Computed values

1. e + Os(OH)<sub>4</sub> → OH + Os(OH)<sub>3</sub>+ + 2e (dissociative ionization, gas phase): PBE0-D3(BJ)//ωB97X-D3(BJ) (remark: not checked against measurements; a ground state's spin is unsure) 0 K thermochemical threshold energy 10.86 eV
2. the gas-phase dissociative electron attachment e⁻ + CrO2HEt → CrO2H⁻ + C2H5: PBE0-D3(BJ)//ωB97X-D3(BJ) (remark: not checked against measurements; the double hybrid and the other functionals disagree) 0 K thermochemical threshold energy -0.87 eV
3. the gas-phase dissociative electron attachment e⁻ + Co(SiCl3)(CO)3 → Co(SiCl3)(CO)2⁻ + CO: PBE0-D3(BJ)//ωB97X-D3(BJ) (remark: not checked against measurements; the double hybrid and the other functionals disagree) 0 K thermochemical threshold energy -1.27 eV
4. the gas-phase dissociative electron attachment e⁻ + Li(Me-amd) → Li + Me-amd⁻, Me-amd: N,N'-dimethylacetamidinato: r²SCAN-D4//ωB97X-D3(BJ) (remark: not checked against measurements) 0 K thermochemical threshold energy 1.96 eV